DFT results

We ran HSE06 on BaSiP2 [No. 122] and found that its calculated least direct gap is 1.51 eV.
We ran r²SCAN with spin-orbit coupling on Ag2HfTe3 [C2/m] and found that its band gap by r2SCAN with spin-orbit coupling is 0.60 eV.